Computed values

BaLaCoPtO6 (R-3) was studied in r²SCAN+U, where its crystallographic density Dx equals 7.87 g cm⁻³, its decomposition energy (negative if stable) equals 45 meV per atom and its N(EF) equals 0.32 per eV per atom.
Within r²SCAN, C2NiSc2 (Cmcm, orthorhombic) is found to have a crystallographic density Dx of 4.70 g cm⁻³, a decomposition energy (negative if stable) of 70 meV per atom, an E_coh per atom of 6.07 eV/atom and a N(EF) of 0.48 per eV per atom.
Ga3GdNiZn (Cmcm, orthorhombic) was studied in r²SCAN+rVV10, where its crystallographic density Dx equals 8.22 g cm⁻³, its decomposition energy (negative if stable) equals 8 meV per atom, its E_coh per atom equals 3.88 eV/atom and its N(EF) equals 0.25 per eV per atom.
Rb2PbF6 (rubidium hexafluoroplumbate) (P-3m1, trigonal) was studied in r²SCAN+rVV10, where its crystallographic density Dx equals 5.39 g cm⁻³, its decomposition energy (negative if stable) equals -58 meV per atom and its E_coh per atom equals 3.80 eV/atom.
ClCuSb (P-3m1, trigonal) was studied in r²SCAN+rVV10, where its crystallographic density Dx equals 5.11 g cm⁻³, its decomposition energy (negative if stable) equals 95 meV per atom and its E_coh per atom equals 3.14 eV/atom.
Within r²SCAN, FeIr4Mn (P4/mmm, tetragonal) is found to have a crystallographic density Dx of 17.83 g cm⁻³, a decomposition energy (negative if stable) of 58 meV per atom, an E_coh per atom of 6.24 eV/atom and a N(EF) of 0.71 per eV per atom.
Within r²SCAN, B4F13Na (P1, triclinic) is found to have a crystallographic density Dx of 2.25 g cm⁻³, a decomposition energy (negative if stable) of 4 meV per atom and an E_coh per atom of 5.12 eV/atom.
AlMn9 (P21, monoclinic) was studied in r²SCAN, where its crystallographic density Dx equals 6.09 g cm⁻³, its decomposition energy (negative if stable) equals 13 meV per atom, its E_coh per atom equals 3.32 eV/atom and its N(EF) equals 0.46 per eV per atom.